β-Si3N4(0001) with 6.0 NH2 and 6.0 NH per nm², surface N atom (bonded to H and Si, and to Ta of the adsorbate; donating an H bond to N; 0.1 Å above the adsorbate-free surface's top heavy atom) beside the adsorbed product of the step N-Ta(NMe2)4* + NH3 → N-Ta(NH2)(NMe2)3* + HNMe2 (earlier: Ta(NMe2)5 binds at N-H and loses NMe2 as HNMe2), coverage 0.67 per nm² / r2SCAN+rVV10 (remark: the product may have lower forms) / bond length N-H 1.03 Å / bond length N-Si 1.75 Å / bond length N-Ta (to the adsorbate) 2.00 Å / hydrogen-bond length from H to its acceptor (donated to N) 2.07 Å